crystal, case, theory, "distance from the Ti atom to its nearest neighbour, O (charge +2) [Å]", displacement of the Ti atom from the lattice site (charge +2) [Å], "distance from the Ti atom to its nearest neighbour, O (charge 0) [Å]", displacement of the Ti atom from the lattice site (charge 0) [Å], "distance from the Ti atom to its nearest neighbour, O (charge -1) [Å]", displacement of the Ti atom from the lattice site (charge -1) [Å]
zircon (ZrSiO4), Ti atom occupying a Si lattice site, hybrid DFT (HSE06), 1.76, 1.03, 1.77, 0.00, 1.85, 0.00